DFT results

We ran r²SCAN on V2YNaO6 in Pmn21 (remark: the magnetic order is undecided) and found that its largest atomic moment is 0.82 μB, its magnetisation is 0.22 T, its size of the spin polarisation at Fermi level is 100 % and its lead of parallel spins over the best other order is 3 meV per magnetic atom.

When La2Sr3As4 in R3 is calculated with r²SCAN, the formation energy is -1.5 eV per atom.